According to DD-RSH-CAM, CuAgAl₂C₂O₂Cl₈ (space group P1, #1) (ε_[010] = +1.5%, uniaxial) has a theoretical VBM–CBM gap of 8.39 eV.
At the HSE06 level, MgZr₃ (space group P6̄m2, #187) shows a formation enthalpy of 0.07 eV atom⁻¹.
According to PBEsol, ordered Cd₀.₆Hg₀.₄S₀.₈Te₀.₂ (space group R3m, #160) (remark: without LO-TO splitting) has a top zone-centre optical mode of 283 cm^-1.
According to BLYP, Sc2CrAuC (space group P4/mmm) (at 4 GPa) has a magnetic moment of 0.41 μB/atom.
According to PBEsol, VTiCN (space group P2/m) has a density of states N(E) averaged over approximately EF ± 0.2 eV of 0.416 states/eV per atom, a G_VRH of 222.2 GPa, a Young's modulus (Voigt–Reuss–Hill average) of 538.2 GPa, a Poisson's ratio νH in the Hill approximation of 0.211, a polycrystalline longitudinal elastic wave velocity vl of 10.29 km s⁻¹ and an aggregate shear-wave velocity VS of 6.226 km s⁻¹.
At the PBEsol level, ordered Sc₀.₅In₀.₅YN₂ (space group C2/m, #12) shows a volume of 13.1 A^3/atom.
Experiment gives CdS (P63mc) a band gap of 2.42 eV (wurtzite, at Γ). At the PBEsol level, wurtzite cadmium sulphide shows a theoretical direct band gap of 1.086 eV.
According to AM05+SOC, Al₂Co₃RhNi₂ (space group Fmmm, #69) has a magnetic moment of 0.62 μB/atom.
At the r2SCAN level, Cs₄H₃F (space group I4/mmm, #139) shows a formation enthalpy of -0.91 eV atom⁻¹.
According to PBEsol, ZrVAg (space group P4/nmm, #129) has a volume of 17.2 A^3/atom.
At the r2SCAN level, TaVGa (space group Imma, #74) (biaxial ε∥ = -1%, (100) plane) shows a longest V–X distance (X = first-shell neighbor) of 2.518 angstrom and a (100) out-of-plane strain of 0.880 %.
According to PBEsol, copper(II) oxide (space group P4₂/mmc, #131) (biaxial ε∥ = +1.5%, (100) plane) has a lowest zone-centre optic mode frequency (negative when imaginary) of 173.0 cm^-1.